First-principles data

Ag3O [P-31m] by r2SCAN meta-GGA => free-carrier plasma frequency 1.8 eV, Fermi-surface rms of the electron group velocity 0.35 ×10⁶ m/s, ħω_ln 16 meV, Allen–Dynes root-mean-square phonon frequency ω_2 25 meV, electron-phonon coupling constant λ times mean square phonon energy 88 meV², λ-weighted median phonon energy 14 meV
TaGe [P213] by r2SCAN meta-GGA => free-carrier plasma frequency 4.4 eV, Fermi-surface rms of the electron group velocity 0.64 ×10⁶ m/s, electronic density of states N(E_F) for both spin directions 0.30 per eV per atom, electron-phonon coupling parameter λ_ep 0.33, electron–phonon transport coupling constant λ_tr 0.34, median phonon energy weighted by α_tr²F(ω)/ω 15 meV